Simulation summary

Task: estimate the GGA-PBE result for monoclinic Co2PdNiGe4 [Pm] (ε_[010] = -1%, uniaxial).
Answer: DOS near EF (about ±0.2 eV) 0.337 states/eV per atom

Q: What does r²SCAN give for BaPbO3 [Imma] (-0.5% uniaxial strain along [100])?
A: The E_strain is 0.275 meV per atom and the uniaxial normal stress (compression negative) is -0.858 GPa.

Task: estimate the GGA-PBEsol result for rhombohedral Al2NP [R3m] (ε_[1-100] = +2%, uniaxial).
Answer: lowest zone-center optical phonon frequency (negative if imaginary) 145.7 1/cm

Task: estimate the r²SCAN result for tetragonal LiMnNbO4 [P4322] (remark: not the ground state).
Answer: maximum local spin moment 4.073 μ_B

Task: estimate the GGA-PBE result for YRu3SnSi [P-6m2] (+2.4% biaxial strain in the (0001) plane).
Answer: DOS near EF (about ±0.2 eV) 1.012 states/eV per atom, spin polarization ratio near the Fermi energy -15.20 %, maximum local spin moment 0.175 μ_B, E_strain 13.60 meV per atom and mean biaxial stress (tension positive) 4.648 GPa

Q: What does r²SCAN give for hexagonal NbMo2N3 [P-6m2] (ε_biax = -1% in the (10-10) plane)?
A: The volume per atom is 10.2 Å³/atom.

Task: estimate the GGA-PBE result for rhombohedral GeSi13 [R3m] ((0001)-plane biaxial strain: +2%, cell clamped out of plane).
Answer: average electron effective mass 0.28 m_0

Task: estimate the GGA-PBEsol result for beta-antimony(III,V) oxide (ε_[001] = -0.8%, uniaxial).
Answer: average electron effective mass 0.77 m_0